CuZrGeP (space group P4/nmm) was studied in r2SCAN, where its reflectance (450 nm) equals 46 %, its reflectance (550 nm) equals 48 %, its reflectance (633 nm) equals 50 % and its reflectance (650 nm) equals 50 %.
Within r2SCAN, Cu₅RuZr₆ (space group Cmmm) is found to have a site moments (Ru) of -0.22 μB.
Within r2SCAN, MnFeSi (space group P3m1) is found to have a wavelength (dip in reflectance) of 650 nm and a reflectance (dip in reflectance) of 50 %.
Sn₄Pt₃MnSr₂ (space group P-4m2) was studied in r2SCAN, where its sizes of spin moments (with spin-orbit coupling, Mn) equals 4.02 μB and its net spin moment (with spin-orbit coupling) equals 3.81 μB per formula unit.